amorphous InGaZnO4 quenched at 270 K/ps, Zn atom (bonded to 4 O; 3.11 Å from the defect) at an O vacancy (charge +2; the missing O was bonded to 1 In, 1 Ga and 1 Zn; nearest metals Zn at 2.0 Å, In at 2.3 Å, Ga at 2.5 Å, Zn at 3.1 Å and In at 3.3 Å); HSE06 on r²SCAN geometries (remark: such values missed their lab check; a learned potential made the glass); C_Q(⁶⁷Zn) 19.8 MHz
SiMe3Cl adsorbed on amorphous SiO2 with 4.1 F per nm², molecularly adsorbed at 0.69 per nm²; r²SCAN+rVV10 (remark: not checked against measurements; one small patch, and a learned potential made the glass; the surface is metastable, as it has a lower form); adsorption energy (negative if bound) -0.53 eV
Si, Sb–vacancy pair (E center), charge -2, spin 1/2, about D3d symmetry, nucleus: Si with 4 Si at 2.36 to 2.38 Å, 3.95 Å from the atom with the most spin, mean of 6 alike; PBEsol on HSE06 geometries (remark: probably depends on the cell's size; sensitive to the k-mesh); Voronoi spin population of the atom 0.009 electrons
bare Ru(0001) facet, reaction N2H4 → NH2* + NH2* (dissociative adsorption), lateral cell area of 1.01 nm²; rev-vdW-DF2//r²SCAN+rVV10 (remark: not checked against measurements); adsorption energy of the reactant before it reacts (negative values mean binding) -1.71 eV; reaction energy ΔE, separated reactants → product -3.32 eV
TiSi2 (Cmcm), Ti vacancy; r²SCAN + dilute-defect thermodynamics (remark: not checked against measurements); E_f,eff (low T, stoichiometric composition) 0.88 eV
HfO2(001) (monoclinic, clean surface), ordered monolayer of the thiol C10H5F17S (R-SH → RS* + H*, R = 1H,1H,2H,2H-perfluorodecyl, H* on a surface anion), 2.53 × 10¹⁴ molecules/cm², 2 per cell; r²SCAN+rVV10 on rev-vdW-DF2 geometries (remark: this kind of calculation missed its lab check; such changes were mostly too negative); vacuum level shift ΔE_vac on coating, excluding band bending 0.05 eV
beta-Si3N4, C-on-Si substitution paired with a P-on-Si substitution, charge 0, spin 1/2, about C1 symmetry, nucleus: Si with 4 N at 1.72 to 1.76 Å, 2.73 Å from the atom with the most spin; r²SCAN on HSE06 geometries (remark: the isotropic part lacks core polarization); A_iso(²⁹Si) -50.1 MHz; axial spin-dipolar term b of the ²⁹Si A-tensor (A∥ = a_iso + 2b) -2.56 MHz
β-Ga2O3(100) slab in vacuum (6 cation layers, bulk space group C2/m), indexed on a 12.2 × 3.0 × 5.8 Å cell, 2×1 cell, with 1 × (O replaced by 2 Cl) on each face per 35 Å² cell; r²SCAN+rVV10 (remark: not checked against measurements); σ_surf along the 6.08 Å cell vector (tension-positive convention) -0.59 N/m; surface stress perpendicular to the 6.08 Å cell edge (tensile positive) -1.23 N/m; shear surface stress along the 6.08 Å cell edge (absolute value) 0.00 N/m
the reaction Co(CH2CHCH2)* + H* → Co* + CH3CHCH2* on Al/Co-terminated CoAl(110); rev-vdW-DF2 (remark: this method missed its lab check; the program warned about an electronic state); activation barrier with respect to the separately adsorbed reactants 1.40 eV